## orthorhombic BaMg2S3(010) surface (Immm), 7.7 Å film
r2SCAN results
electron affinity: 2.72 eV

## orthorhombic ordered Sc0.75Al0.25N(010) surface (Pmmn), 11.1 Å film
HSE06 results
electron affinity: 2.77 eV

## orthorhombic In4GaAs2Sb3(010) surface (Imm2), 8.9 Å film
r2SCAN results
electron affinity: 4.20 eV

## monoclinic Sn3Ge2S5Se5 (Cm), isolated sheet, 2 layers
HSE06+D3(BJ) results
remark: doubtful
electron affinity: 5.20 eV

## Sb2STe2, isolated sheet
rSCAN results
remark: doubtful
electron affinity: 4.55 eV

## HgGa2Se2 (C2/m), (010) surface, 9.3 Å film
r2SCAN results
electron affinity: 4.04 eV

## monoclinic BaLaAgS3(010) surface (P21/m), 8.5 Å film
HSE06 results
electron affinity: 2.41 eV

## orthorhombic ZnGaNO(010) surface (Pmc21), 11.2 Å film
HLE17 results
electron affinity: 5.06 eV

## monoclinic Sn3S4Se2 (C2/m), isolated sheet, 1 layer
rev-vdW-DF2 results
electron affinity: 5.44 eV

## SrAgBiSe3 (P21/m), (010) surface, 4.2 Å film
PBEsol results
electron affinity: 3.61 eV

## orthorhombic Ga2BN3(100) surface (Imm2), 7.4 Å film
HLE17 results
electron affinity: 4.33 eV

## Hg2SSe (I-42d), (110) surface, 12.7 Å film
r2SCAN+rVV10 results
electron affinity: 5.01 eV

## monoclinic SrLa2SnO6(001) surface (P21/c), 12.0 Å film
HSE06 results
electron affinity: 2.48 eV

## monoclinic LiAuS2(100) surface (C2/m), 10.1 Å film
BLYP results
electron affinity: 5.05 eV

## InI2, (001) film, about 11 Å thick, with Cl for the outermost I
PBEsol results
electron affinity: 4.26 eV

## tetragonal Sr2CoTcO6(100) surface (I4/m), 8.2 Å film
HISS results
remark: not the ground state; doubtful: this k-mesh is coarse for a metal
electron affinity: 4.07 eV

## trigonal Zr2N2S(11-20) surface (P-3m1), 7.2 Å film
HSE06 results
electron affinity: 2.96 eV

## tetragonal Ba2ThS6(100) surface (P42/nmc), 5.5 Å film
r2SCAN+SOC results
electron affinity: 2.53 eV

## Hf2ZrTi2S10 (C2/m), sheet, 1 layer
LDA results
electron affinity: 5.88 eV

## trigonal NaLiBe2As2(11-20) surface (P-3m1), 3.8 Å film
TPSS results
electron affinity: 2.30 eV

## rhombohedral LiSbO3(11-20) surface (R-3c), 10.4 Å film
HSE06 results
electron affinity: 5.74 eV

## orthorhombic GaVO4(110) surface (Cmcm), 9.2 Å film
r2SCAN+rVV10 results
electron affinity: 3.76 eV

## orthorhombic BaVN3(100) surface (Cmcm), 4.2 Å film
MS0 results
electron affinity: 2.55 eV

## monoclinic In2Ga4Te3Se3 (Cm), isolated sheet, 2 layers
HSE06+D3(BJ) results
remark: doubtful
electron affinity: 3.88 eV